Calculated properties

crystal	space group	method	remark	result
LiCa2Pt4Ge3	P-4m2	r²SCAN	-	bare intraband plasma frequency ħω_p 4.15 eV; smallest principal value of unscreened ħω_p 3.54 eV; position of the lowest plasmon resonance 14.91 eV; quasi-static Q_LSPR (−ε1/ε2) at 633 nm 0.58; solar absorptance of an opaque sample 41 %; visible transmittance T_vis at a film thickness of 10 nm 41 %
Nb3Rh2Ir3	Pmmm	r²SCAN	-	ΔHf -0.57 eV/atom
Nb3Zn	Pm-3m	r²SCAN	-	R at λ = 450 nm 62 %; R at λ = 550 nm 56 %; R at λ = 633 nm 55 %; R at λ = 650 nm 55 %
FeW2Cl10	C2/c	r2SCAN+U+rVV10	-	ΔHf -1.04 eV/atom
RaCo2F6	P-31m	HSE06	-	largest unsigned sphere-projected magnetic moment among cobalt sites 2.66 Bohr magnetons
Ca2Au3Zn6	P-62m	r²SCAN	-	interband imaginary permittivity ε″ at 0.5 eV 155; interband imaginary permittivity ε″ at 0.75 eV 80; interband imaginary permittivity ε″ at 1 eV 48; interband imaginary permittivity ε″ at 1.25 eV 29; interband imaginary permittivity ε″ at 1.5 eV 24; interband imaginary permittivity ε″ at 2 eV 14
BaSr5Ag6	Cmmm	r²SCAN	-	absorption cross section per unit volume of a small sphere in water from 400 to 700 nm 27 μm²/μm³; absorption cross section per unit volume of a small sphere in water from 700 to 1350 nm 17 μm²/μm³
Gd3PuB24	P4/mmm	r²SCAN	-	Fermi-level DOS projected onto Gd 5d orbitals (per eV per Gd atom) 0.31; Fermi-level DOS projected onto Gd 4f orbitals (per eV per Gd atom) 0.25; Fermi-level DOS projected onto Pu 6d orbitals (per eV per Pu atom) 0.11; Fermi-level DOS projected onto Pu 5f orbitals (per eV per Pu atom) 1.72; Fermi-level DOS projected onto B 2p orbitals (per eV per B atom) 0.051
K2CaThS4	P2/m	r2SCAN+rVV10	-	hole effective mass along a direction 18° from [101] 1.1 m_e; hole effective mass along [010] 1.9 m_e; hole effective mass along a direction 14° from [10−1] 5.5 m_e
Gd3(SeO3)4F	P63mc	r2SCAN shifted to the HSE06 gap	-	direct absorption onset at α = 1 μm⁻¹ 5.78 eV; computed energy difference ΔE (absorption onset minus band gap) 0.23 eV; direct absorption onset at α = 10 μm⁻¹ 6.00 eV; α_dir(589 nm) 0.00 per μm; ideal PCE at 0.5 μm absorber thickness (direct transitions only) 0.0 %
ZrCuAuAl	P63mc	r²SCAN	-	average partial charge on zirconium by Bader partitioning 1.69 e; average partial charge on copper by Bader partitioning -0.90 e; average partial charge on gold by Bader partitioning -2.13 e; average partial charge on aluminum by Bader partitioning 1.34 e
Tl2Pb2NpO6	C2/m	HSE06	-	computed band gap 2.86 eV
alpha-PbAlO(BO3)	-	r²SCAN	-	principal component of the electric field gradient at the lead site -28.3 ×10²¹ V/m²; ηQ(Pb) 0.92; principal component of the electric field gradient at the aluminum site -3.50 ×10²¹ V/m²; ηQ(Al) 0.62; modulus of the aluminum nuclear quadrupole coupling e²Qq/h 12.4 MHz; highest-frequency Al NQR line 3.49 MHz
Ca2AuAs	Fm-3m	r²SCAN	-	conduction-band effective mass 0.17 m_e
Y2Cu3AuAl4	P-4m2	r²SCAN	-	3p orbital population per Al atom (occupied states) 2.5; band center ε_3p − EF of occupied Al states -2.89 eV
BaPd3AsP	Cmcm	r²SCAN	-	average Bader volume per Ba atom 27.2 Å³; average Bader volume per Pd atom 22.2 Å³; average Bader volume per As atom 20.9 Å³; average Bader volume per P atom 16.6 Å³
LiPr2IrO6	P21/c	HSE06	4f levels left out	computed direct gap Eg^dir 1.57 eV
Cs3AsTe3	C2/m	r2SCAN+rVV10	-	average Bader volume per Cs atom 42.2 Å³; average Bader volume per As atom 28.7 Å³; average Bader volume per Te atom 56.0 Å³
cadmium orthovanadate	Cmce	r2SCAN shifted to the HSE06 gap	-	direct absorption onset at α = 1 μm⁻¹ 4.50 eV; computed energy difference ΔE (absorption onset minus band gap) 0.23 eV; direct absorption onset at α = 10 μm⁻¹ 4.71 eV; α_dir(589 nm) 0.00 per μm; ideal PCE at 0.5 μm absorber thickness (direct transitions only) 0.0 %
Eu2B5O9Br	Pnn2	r²SCAN	-	2p orbital population per O atom (occupied states) 4.5; normalized first moment of the occupied O 2p projected density of states about the VBM -7.13 eV; 4p orbital population per Br atom (occupied states) 5.3; normalized first moment of the occupied Br 4p projected density of states about the VBM -5.70 eV
La3GaSe6	Cmc21	HSE06	-	computed band gap 2.52 eV
TaV3C2As2	P3m1	r²SCAN	-	R at λ = 450 nm 43 %; R at λ = 550 nm 52 %; R at λ = 633 nm 55 %; R at λ = 650 nm 55 %
Sr6La4Zn3Ru2O20	P1	HSE06	-	computed direct gap Eg^dir 2.07 eV
Cs2KIrF6	Fm-3m	r2SCAN shifted to the HSE06 gap	-	direct absorption onset at α = 10 μm⁻¹ 8.94 eV; α_dir(589 nm) 0.00 per μm; ideal PCE at 0.5 μm absorber thickness (direct transitions only) 0.0 %